Computed values

According to DFT (PBE), the (11-20) facet of GeSeSn2Te2 (space group P3m1, trigonal) (slab thickness = 8.7 Å) has an EA of 4.00 eV.
According to revPBE+D3(BJ), the (100) facet of ordered InP0.8As0.2 (space group I-4m2, tetragonal) (slab thickness = 8.5 Å) has an EA of 3.94 eV.
At the DFT (PBEsol) level, the (010) surface of orthorhombic MgSiN2 (space group Pna21) (16.2 Å film) shows an EA of 2.48 eV.
At the vdW-DF level, the (100) surface of IrCoSi2 (space group P21) (4.6 Å film) shows an EA of 4.64 eV.
At the r²SCAN+SOC level, the (100) surface of LaSH (space group P4/nmm) (16.3 Å film) shows an EA of 3.01 eV.
At the PW91 level, the (100) surface of Ga2AlNP2 (space group Imm2) (3.6 Å film) shows an EA of 3.97 eV.
At the DFT (PBEsol) level, the (11-20) facet of magnesium germanium nitride (space group P3m1, trigonal) (slab thickness = 4.8 Å) shows an EA of 4.35 eV.
According to RPBE, a (10-10) surface slab of AlN3Sc2 (film thickness ~8 Å, {211}-oriented with respect to the parent cubic axes) has an EA of 2.96 eV.
At the HSE06@PBE level, the (010) facet of ordered Ga0.5Al0.5N (space group Cm, monoclinic) (slab thickness = 4.8 Å) shows an EA of 3.56 eV.
According to DFT (PBEsol), the (10-10) facet of wurtzite cadmium(II) oxide (space group P63mc, hexagonal) (slab thickness = 6.3 Å) has an EA of 5.33 eV.
According to DFT (PBEsol), the (110) surface of GeSiO4 (space group C2221) (5.0 Å film) has an EA of 4.30 eV.
At the PBE0@PBE level, the (10-10) facet of stannic oxide (space group P3121, trigonal) (slab thickness = 10.6 Å) shows an EA of 5.84 eV. As measured, SnO2 (rutile, P42/mnm) has an electron affinity of 4.5 eV (approximate, from conduction band minimum versus vacuum).
According to DFT-LDA, the (001) facet of zinc tin trioxide (space group C2/m, monoclinic) (slab thickness = 17.4 Å) has an EA of 6.56 eV.
According to DFT (PBE), the (001) facet of carobbiite (potassium fluoride) (slab thickness = 8.1 Å) has an EA of 0.86 eV.
At the PBE+D3(BJ) level, a two-dimensional crystal of Bi2Sb2SeTe5 (space group Cm, monoclinic) (1 ML) (remark: doubtful) shows an EA of 4.40 eV.
According to DFT (PBE), the (11-20) facet of Cd2Hg2S3Se (space group P3m1, trigonal) (slab thickness = 8.5 Å) has an EA of 4.61 eV.